Within MACE-MPA-0 (machine-learned potential), cubic Cu3Ni [Pm-3m, no. 221] is found to have a VRH shear modulus G of 54.20 GPa, a Hill-averaged Young's modulus of 143.9 GPa, a mixing energy relative to Cu and Ni in the Fm-3m structure of 13.12 meV/atom, a Poisson's ratio νH in the Hill approximation of 0.328, a longitudinal wave speed cL in a polycrystal of 4.891 km s⁻¹ and an aggregate shear-wave velocity VS of 2.477 km s⁻¹.

Within PET-OMat-S (machine-learned potential), orthorhombic Fe2Co2PtNi [Amm2, no. 38] is found to have a VRH shear modulus G of 69.81 GPa and a Hill-averaged Young's modulus of 183.8 GPa.

Within PET-OMAD-S (machine-learned potential), tetragonal Zr2CN [P4/mmm, no. 123] is found to have a VRH shear modulus G of 152.6 GPa, a Hill-averaged Young's modulus of 375.1 GPa and a mixing enthalpy with respect to Fm-3m ZrN and Fm-3m ZrC of -58.72 meV/atom.

rhombohedral Sn3SiGe3C [R3m, no. 160] was studied in PET-OMat-S (machine-learned potential), where its VRH shear modulus G equals 32.01 GPa, its Hill-averaged Young's modulus equals 81.46 GPa, its Γ-point frequency of the computational cell's topmost phonon branch equals 550.8 cm^-1, its mixing enthalpy with respect to P-43m Sn3SiGe4 and P-43m Sn3SiC4 equals 142.5 meV/atom, its Poisson's ratio νH in the Hill approximation equals 0.273 and its Vickers hardness predicted by an empirical model equals 4.833 GPa.

Ti4AlSi3 [I4/mmm] was studied in MACE-MPA-0 (machine-learned potential), where its VRH shear modulus G equals 55.42 GPa, its Hill-averaged Young's modulus equals 147.9 GPa, its C11 equals 234.6 GPa, its C12 equals 68.68 GPa, its C13 equals 129.7 GPa and its C33 equals 221.8 GPa.

Within PBE, tetragonal Si2SnGe [P-4m2, no. 115] is found to have a VRH shear modulus G of 43.33 GPa, a Hill-averaged Young's modulus of 105.6 GPa, a mixing enthalpy with respect to F-43m SiSn and F-43m SiGe of 35.18 meV/atom, a Poisson's ratio νH in the Hill approximation of 0.218, a longitudinal wave speed cL in a polycrystal of 5.390 km s⁻¹ and an aggregate shear-wave velocity VS of 3.237 km s⁻¹.

zinc-blende CdS [F-43m] was studied in SevenNet-0 (machine-learned potential), where its VRH shear modulus G equals 10.72 GPa, its Hill-averaged Young's modulus equals 30.05 GPa, its C11 equals 57.54 GPa, its C12 equals 47.66 GPa and its C44 equals 17.87 GPa. Experiment gives CdS (P63mc) a Young's modulus of 45 GPa. Experiment gives CdS (hexagonal, P63mc) a shear modulus of 15 GPa (293 K, polycrystal average from single-crystal data).

orthorhombic AlIn3Sb2As2 [Cmm2, no. 35] was studied in PBE (remark: doubtful), where its VRH shear modulus G equals 22.92 GPa, its Hill-averaged Young's modulus equals 58.72 GPa, its Poisson's ratio νH in the Hill approximation equals 0.281, its Vickers hardness predicted by an empirical model equals 3.461 GPa, its longitudinal wave speed cL in a polycrystal equals 3.865 km s⁻¹ and its aggregate shear-wave velocity VS equals 2.134 km s⁻¹.

Within PET-MAD-S 1.6 (machine-learned potential), tetragonal LaB2C2 [P4/mbm, no. 127] is found to have a VRH shear modulus G of 94.86 GPa, a Hill-averaged Young's modulus of 230.9 GPa, a C11 of 339.1 GPa, a C12 of 151.3 GPa, a C13 of 43.60 GPa and a C33 of 176.9 GPa.

SnGeO4 [Cmmm] was studied in PBEsol, where its VRH shear modulus G equals 105.4 GPa and its Hill-averaged Young's modulus equals 271.0 GPa.

ZnCdO2 [P-4m2] was studied in PBEsol, where its VRH shear modulus G equals 24.89 GPa, its Hill-averaged Young's modulus equals 69.97 GPa, its mixing enthalpy with respect to F-43m CdO and F-43m ZnO equals 20.78 meV/atom, its Poisson's ratio νH in the Hill approximation equals 0.405, its longitudinal wave speed cL in a polycrystal equals 4.996 km s⁻¹ and its aggregate shear-wave velocity VS equals 1.993 km s⁻¹.

MoWMn2Co4P4 [Pm] was studied in SevenNet-l3i5 (machine-learned potential), where its VRH shear modulus G equals 62.48 GPa, its Hill-averaged Young's modulus equals 170.4 GPa, its Γ-point frequency of the computational cell's topmost phonon branch equals 410.7 cm^-1 and its mixing enthalpy with respect to Pmn21 WMnCo2P2 and Pmn21 MoMnCo2P2 equals -0.750 meV/atom.